DFT results

We ran r2SCAN on an O atom (bonded to 1 In and 3 Zn; 3.23 Å from the defect) at an O vacancy with one H 2.3 Å away (charge -1; as H on metal; the missing O was bonded to 1 In and 2 Ga; the metals nearest to the vacant site are Ga at 1.5 Å, Zn at 1.6 Å, Zn at 2.3 Å, Ga at 2.5 Å and Ga at 3.0 Å) in amorphous InGaZnO4 (remark: not checked against measurements; a learned potential made the glass; metals trap two of the electrons, and in HSE06 such forms are almost never as stable as charge +1; without the cell's charged background, about 0.2 eV higher per unit of positive charge; with the core hole its sign may differ) and found that its initial-state O 1s core-level binding energy shift relative to the O average in the defect-free film is -0.36 eV and its O 1s BE shift (initial state only, same atom, defective minus pristine) is -0.14 eV.

When O on As's site next to interstitial H in zinc-blende GaAs in F-43m (net spin 0 μB at charge +2 and 1 μB at charge +1) is calculated with HSE06 (remark: one charge is never the lowest (negative U); other motions may carry the capture; one vibration describes it poorly; such barriers missed their lab check, and real ones can be far lower), the electron capture barrier from Marcus theory (initial charge state +2) is 0.02 eV.

We ran RPBE + transition-state theory with a kT/h prefactor on a normal Hf–O bond near the HfSiO4/Si interface on the (001) face (1.4 Å into the amorphous HfSiO4 from interface 1, the upper (001) face of Si against HfSiO4, total charge 0, reaction: Hf-O + H2 → Hf-H + H-O) (remark: one path at one site in one model; not checked against measurements) and found that its log10 k_f (k_f in s⁻¹, ZPE-corrected) at 125 °C is -22.2, its log10 k_f (k_f in s⁻¹, ZPE-corrected) at 400 °C is -7.6, its log10 k_r (s⁻¹, ZPE-corrected, T = 125 °C) is 10.1 and its log10 k_r (s⁻¹, ZPE-corrected, T = 400 °C) is 11.5.

We ran HSE06 on interstitial O near the interface of amorphous HfO2 on amorphous InGaZn4O7 (1.0 Å into the amorphous InGaZn4O7 from interface 2, bonded to 2 O at charge +2, bonded to 2 Hf + 1 Zn at charge -2, Fermi level at the VBM of amorphous InGaZn4O7, against O2 molecules) (remark: one site in one model; not checked against measurements) and found that its E_form(q = +2) is -1.36 eV and its E_form(q = +1) is 0.10 eV.